Calculations on LaPtSn [#189] with r2SCAN yield a net magnetic moment μ of 0.0 μ_B/atom. With r2SCAN, we obtain for La2TaN2 [#129] a net magnetic moment μ of 0.0 μ_B/atom.